{"formula": "HfSiCSn", "sg": "R3m", "xc": "MS2", "density of states within about 0.2 eV of the Fermi energy [states/eV per atom]": 0.663, "mean magnitude of the group velocity on the Fermi surface [10⁵ m/s]": 2.484}
{"formula": "TaZnGaMg", "sg": "I-4m2", "xc": "r2SCAN", "density of states within about 0.2 eV of the Fermi energy [states/eV per atom]": 0.779, "mean magnitude of the group velocity on the Fermi surface [10⁵ m/s]": 3.310, "unscreened plasma energy averaged over polarisation directions [eV]": 4.210, "Drude ħω_p (ab-plane component) [eV]": 3.738, "c-axis unscreened plasma energy [eV]": 5.024, "orientationally averaged ρλ figure of merit [10⁻¹⁶ Ω m²]": 11.16}
{"formula": "HfTiS2Se2", "sg": "C2/m", "xc": "rVV10", "density of states within about 0.2 eV of the Fermi energy [states/eV per atom]": 0.124, "Hill shear modulus [GPa]": 24.84, "E_Hill [GPa]": 61.32, "Poisson's ratio νH in the Hill approximation": 0.234}
{"formula": "ordered Hf0.75Ti0.25P", "sg": "P3m1", "case": "at 7.5 GPa", "xc": "BLYP", "density of states within about 0.2 eV of the Fermi energy [states/eV per atom]": 0.316}
{"formula": "ordered Hf1.5Zr0.5NS", "sg": "P3m1", "xc": "r2SCAN", "density of states within about 0.2 eV of the Fermi energy [states/eV per atom]": 0.385}
{"formula": "MgCu2Sn", "sg": "P4/mmm", "xc": "PBEsol", "density of states within about 0.2 eV of the Fermi energy [states/eV per atom]": 0.298, "Hill shear modulus [GPa]": 29.70, "E_Hill [GPa]": 80.31, "single-crystal elastic constant C11 [GPa]": 147.9, "single-crystal elastic constant C12 [GPa]": 40.42, "single-crystal elastic constant C13 [GPa]": 80.00}
{"formula": "InGa4PBi4", "sg": "R3m", "case": "in the InGa4PSb4 lattice", "xc": "r2SCAN", "density of states within about 0.2 eV of the Fermi energy [states/eV per atom]": 0.093}
{"formula": "hexagonal Ni3N", "case": "(10-10) biaxial strain, ε∥ = +2.4%, ε⊥ = 0", "xc": "r2SCAN", "density of states within about 0.2 eV of the Fermi energy [states/eV per atom]": 0.611, "energy difference ΔE with respect to the unstrained lattice [meV per atom]": 15.68, "average in-plane stress (tensile positive) [GPa]": 10.09}
{"formula": "YCo2SiAs", "sg": "I4mm", "xc": "mBEEF", "density of states within about 0.2 eV of the Fermi energy [states/eV per atom]": 0.417, "spin polarisation near the Fermi level [%]": 13.67, "maximum local spin moment [Bohr magnetons]": 0.749}
{"formula": "Ta2NbWRu2", "sg": "Cmmm", "case": "+1.5% uniaxial strain along [001]", "xc": "PBEsol", "density of states within about 0.2 eV of the Fermi energy [states/eV per atom]": 0.674, "energy difference ΔE with respect to the unstrained lattice [meV per atom]": 2.406, "longitudinal stress in uniaxial tension (+) or compression (−) [GPa]": 3.313}
{"formula": "ordered In0.25Ga0.75As0.25Sb0.75", "sg": "R3m", "xc": "LDA", "density of states within about 0.2 eV of the Fermi energy [states/eV per atom]": 0.068}
{"formula": "ScCo2B2", "sg": "Fddd", "xc": "WC", "density of states within about 0.2 eV of the Fermi energy [states/eV per atom]": 0.567}
{"formula": "Ir2RhPt", "sg": "Pmm2", "xc": "WC", "density of states within about 0.2 eV of the Fermi energy [states/eV per atom]": 1.077, "mean magnitude of the group velocity on the Fermi surface [10⁵ m/s]": 4.424}
{"formula": "NbTa2MoB4", "sg": "Amm2", "xc": "LDA", "density of states within about 0.2 eV of the Fermi energy [states/eV per atom]": 0.306}
{"formula": "Y2NS", "sg": "P63/mmc", "case": "on the lattice of Sc2NS", "xc": "r2SCAN-L", "density of states within about 0.2 eV of the Fermi energy [states/eV per atom]": 0.299}
{"formula": "MoIr", "sg": "Amm2", "xc": "PBEsol", "density of states within about 0.2 eV of the Fermi energy [states/eV per atom]": 0.745}